* C$_{2}$H$_{6}$ adsorbate on a Mo/Si-terminated (110) slab of tetragonal MoSi$_{2}$: detailed balance with unit sticking on optB88-vdW//rev-vdW-DF2 (remark: the same calculation in rev-vdW-DF2 missed its lab check on binding energies) common logarithm of the desorption rate coefficient k$_{des}$ in s⁻¹ at 200 °C 10.8, common logarithm of the desorption rate coefficient k$_{des}$ in s⁻¹ at 300 °C 11.4, common logarithm of the desorption rate coefficient k$_{des}$ in s⁻¹ at 400 °C 11.8
* amorphous In-Ga-Zn-O (In:Ga:Zn = 3:1:2), In atom (with a share of the trapped electrons; neighbours O at 2.11, 2.18 and 2.29 Å; nearest metal Zn at 2.67 Å; 4.36 Å from the defect) at interstitial H (charge -1; as a hydroxyl; nearest metals Ga at 2.3 Å, In at 2.7 Å, In at 2.7 Å, Zn at 3.1 Å and In at 3.2 Å): HSE06 on r2SCAN geometries (remark: such values missed their lab check, which had only other elements; a learned potential made the glass; metals trap two of the electrons, and in HSE06 such forms are almost never as stable as charge +1; includes a lasting rearrangement of the glass) C_Q (e²qQ/h) of ¹¹⁵In -390 MHz, quadrupolar asymmetry parameter η$_{Q}$ 0.73
* EtOH adsorbed on α-cristobalite SiO2(101) with 2.4 OSiMe3 and 2.4 OH per nm², undissociated, 0.61 molecules/nm²: r2SCAN+rVV10 (remark: one of several forms of this termination) adsorbate charge state from Bader charge analysis (net charge, electron gain negative) 0.02 e, adsorption-induced change in vacuum level, ΔE$_{vac}$ -0.07 eV
* extra Zn atom in amorphous SiO$_{2}$ with one OH group per six Si, charge state +1, averaged over the lowest-energy site in each cell: DFT (r2SCAN) (remark: the glass is a bond-switching model) net atomic charge of Zn from Bader analysis 0.82 e, total magnetic moment 1 μ_B
* 4H-SiC(0001) surface with each topmost Si atom capped by one H atom, O atom (in OH; bonded to H, and to Si of the surface; donating an H bond to O) of reacted H2O2 (split into OH (with H from the slab, on Si) and H2O (with no bond to the surface)), adsorbate coverage of 1.02 per nm²: r2SCAN+rVV10 (remark: other products may be lower) length of the O–H bond 0.98 Å, interatomic distance of the O-Si bond (adsorbate to substrate) 1.62 Å, H···acceptor distance of the hydrogen bond donated to O 1.75 Å, Δz above the uppermost heavy atom of the adsorbate-free surface 1.7 Å
* the gas-phase dissociative ionization e⁻ + MoCl4(NMe2) → MoCl4⁺ + NMe2 + 2 e⁻: ωB97M-V//ωB97X-D3(BJ) (remark: not checked against measurements) thermochemical reaction threshold ΔE(0 K) 10.61 eV
* Si(100)-p(2×2) (clean, buckled dimers), surface Si atom (bonded to 3 Si, and to O of the adsorbate; 0.4 Å below the adsorbate-free surface's top heavy atom) beside intact adsorbed W(CO)6, adsorbate coverage of 0.85 per nm²: HSE06 ΔSCF on r2SCAN+rVV10 geometries (remark: its lab check passed, but had no case like this; at best metastable, as a reacted form is lower) Si 2p3/2 core-level binding energy (CLBE, from the surface's pre-adsorption vacuum level, aligned to one measured peak) 105.41 eV, Si 2p3/2 relative binding energy (substrate line set to zero) 1.12 eV
* monoclinic P21/c ZrO$_{2}$ with 18.8% cation-site Sm doping and 4.69% of O sites vacant for charge compensation, fully relaxed Zr$_{26}$Sm$_{6}$O$_{61}$ supercell, one special quasi-random structure: HSE06 on r2SCAN+rVV10 geometries (remark: not checked against measurements; the polar phase is strongly distorted) ΔE vs. Pca2_1 -14.6 meV per formula unit
* H interstitial near where Al$_{2}$O$_{3}$ meets the (0001) face of Al$_{0.25}$Ga$_{0.75}$N, 1.4 Å into the amorphous Al2O3 from interface 1, the Ga face, (0001), of Al0.25Ga0.75N against Al2O3, bonded to 1 H at charge +1, bonded to 1 Al + 1 Ga at charge -1: HISS (remark: one site in one model; a metastable level in HSE06; the defect moves or rebonds away from this site; its depth differs with its charge; the same calculation in HSE06 missed its lab check) ε(0/-1) − E$_{VBM}$, Al$_{0.25}$Ga$_{0.75}$N 3.08 eV
* amorphous ternary oxide containing indium and gallium in a mole ratio of 1 to 2, In atom (bonded to 5 O at 2.05 to 2.27 Å), defect-free quenched configuration #2: HSE06 on r2SCAN geometries (remark: such values missed their lab check, which had only other elements; a learned potential made the glass) C_Q (e²qQ/h) of ¹¹⁵In -325 MHz
* gas-phase reaction between SnCl$_{4}$ and SiH$_{3}$ yielding SnCl$_{3}$ and SiH$_{3}$Cl by abstraction: ωB97M-V//ωB97X-D3(BJ) H(products) − H(reactants) at 298 K -114.8 kJ/mol, Δ$_{r}$G(100 °C, 1 bar) -121.7 kJ/mol, Δ$_{r}$G(200 °C, 1 bar) -123.5 kJ/mol, Δ$_{r}$G(300 °C, 1 bar) -125.3 kJ/mol, Δ$_{r}$G(400 °C, 1 bar) -127.0 kJ/mol
* Cl⁺ fragment ion production via e⁻ + TaHCl → TaH + Cl⁺ + 2e⁻ in the gas phase: B2GP-PLYP-D3(BJ)//ωB97X-D3(BJ) (remark: not checked against measurements; includes a large, rough spin-orbit shift; a ground state's spin is unsure) thermochemical reaction threshold ΔE(0 K) 17.70 eV
* the gas-phase reaction YCl → Y + Cl: a collision-limit estimate on r2SCAN-D4//PBE0-D3(BJ) (remark: not checked against measurements) log10 of an upper bound on the high-pressure rate constant in s⁻¹ at 200 °C -41.0, log10 of an upper bound on the high-pressure rate constant in s⁻¹ at 300 °C -31.2, log10 of an upper bound on the high-pressure rate constant in s⁻¹ at 400 °C -24.3
* InGaZnO$_{4}$ in the amorphous state, Ga atom (bonded to 4 O; 2.27 Å from the defect) at interstitial H (charge +1; as a hydroxyl; nearest metals Ga at 2.3 Å, Ga at 2.4 Å, Zn at 2.6 Å, Zn at 2.6 Å and Ga at 2.9 Å): DFT (r2SCAN) (remark: such values missed their lab check; a learned potential made the glass) ⁷¹Ga C_Q -11.1 MHz, quadrupolar asymmetry parameter η$_{Q}$ 0.46
* gaseous POI2, name: diiodooxophosphorus: ωB97M-V//ωB97X-D3(BJ) E(cation//cation) − E(cation//neutral) -0.88 eV, E(anion, optimized) − E(anion, neutral geometry) -0.82 eV
* gas-phase reaction Cu(hfac)(PMe3) → Cu(hfac) + PMe3, hfac: hexafluoroacetylacetonato: a collision-limit estimate on r2SCAN-D4//PBE0-D3(BJ) (remark: not checked against measurements) log10 of an upper bound on the high-pressure rate constant in s⁻¹ at 200 °C -6.6, log10 of an upper bound on the high-pressure rate constant in s⁻¹ at 300 °C -2.3, log10 of an upper bound on the high-pressure rate constant in s⁻¹ at 400 °C 0.7
* amorphous ternary oxide containing gallium and zinc in a mole ratio of 1 to 5, Zn atom (bonded to 4 O; 3.53 Å from the defect) at an O vacancy holding one H (charge -1; as H on metal; the missing O was bonded to 4 Zn; nearest metals Zn at 1.7 Å, Zn at 2.1 Å, Zn at 2.2 Å, Zn at 2.7 Å and Ga at 3.1 Å): DFT (r2SCAN) (remark: not checked against measurements; a learned potential made the glass; it may ionize in a larger cell; metals trap two of the electrons, and in HSE06 such forms are almost never as stable as charge +1; without the cell's charged background, about 0.2 eV higher per unit of positive charge; with the core hole its sign may differ) Zn 1s XPS binding energy shift (initial-state approximation) referenced to the mean of all Zn sites in the defect-free film 0.10 eV, initial-state zinc 1s core-electron binding energy minus that of the same atom without the defect -0.03 eV
* formation of solid Ir and gaseous 4 CO$_{2}$ + 9/2 O$_{2}$ + 1/2 H$_{2}$O from gas-phase IrH(CO)$_{4}$ + 9/2 O$_{3}$: rev-vdW-DF2 (remark: this method missed its lab check, putting depositions too far uphill) E$_{elec}$(products) − E$_{elec}$(reactants) -17.30 eV, ΔG at 200 °C with each gas at 1 bar -19.09 eV, ΔG at 300 °C with each gas at 1 bar -19.50 eV, ΔG at 400 °C with each gas at 1 bar -19.90 eV
* InGaZnO$_{4}$ (R3m) with [Hf_Ga] = 4.9×10²⁰ cm⁻³ (4% of all Ga sites), Ga/Zn layer-ordered crystal, periodic neutral dopants, pristine r2SCAN cell, no SOC: DFT (r2SCAN) (remark: not checked against measurements) rms electron–impurity matrix element times supercell volume at momentum transfer 0.50 Å⁻¹, 0.80 eV from the band edge 8 eV Å³
* AlSb, substitutional Te impurity at the Sb site, q = +1, defect density 1×10²⁰ cm⁻³, RTA at 300 K, without phonon-carrier scattering: r2SCAN + T-matrix and Boltzmann transport (remark: this method missed its lab check on dopants that give free carriers; the defect's scattering is probably a little low) phonon frequency f_50 at 50% of the accumulated κ$_{ph}$ 1.8 THz, phonon MFP at 50% thermal conductivity accumulation 270 nm
* gas-phase oxidative addition Ru(Me-amd)2(CO) + HCl → RuH(Me-amd)2Cl(CO), Me-amd: N,N'-dimethylacetamidinate: transition-state theory with Eckart tunneling on ωB97M-V//ωB97X-D3(BJ) (remark: this method missed its lab check on rates; part of the path wasn't followed, so the barrier may be higher; one step's saddle wasn't found in DFT; overstated, as the saddle lies below the reactants; may be far slower at low pressure) log10 of the per-collision reaction probability at 100 °C in the high-pressure limit -1.1, log10 of the per-collision reaction probability at 200 °C in the high-pressure limit -1.6, log10 of the per-collision reaction probability at 300 °C in the high-pressure limit -2.0, log10 of the per-collision reaction probability at 400 °C in the high-pressure limit -2.2
* Al$_{0.67}$Sc$_{0.33}$N (wurtzite), Ga content 8.33% of cation sites, (0001) film, biaxial strain ε = -3%, one Al$_{28}$Sc$_{16}$Ga$_{4}$N$_{48}$ quasirandom cell, no domain walls: r2SCAN+rVV10 (remark: this method missed its lab check) d$_{33}$,f along the film normal 4.80 pm/V
* N on O's site in amorphous In-Zn oxide (In:Zn = 1:3), at an O site originally bonded to Zn at 1.95 Å, Zn at 1.99 Å, Zn at 2.04 Å, In at 2.08 Å: HISS (remark: a learned potential made the glass; not checked against measurements, and a related check on crystals missed; a single hole may be bound too weakly; one site in one model; may include the glass's own relaxation) effective correlation energy U_eff -0.41 eV
* amorphous In-Ga-Zn oxide (In:Ga:Zn = 1:2:1), H atom (neighbours Ga at 1.53 Å (which has 3 O); nearest O at 2.55 and 2.60 Å) at an O vacancy holding one H (charge -1; as H on metal; the missing O was bonded to 1 In, 2 Ga and 1 Zn; nearest metals Ga at 1.6 Å, In at 1.8 Å, Ga at 2.1 Å, Zn at 2.6 Å and Zn at 3.6 Å): DFT (r2SCAN) (remark: such values missed their lab check, which had only other elements; a learned potential made the glass; metals trap two of the electrons, and in HSE06 such forms are almost never as stable as charge +1) ²H quadrupolar coupling constant (C_Q) 0.082 MHz, quadrupolar asymmetry parameter η$_{Q}$ 0.02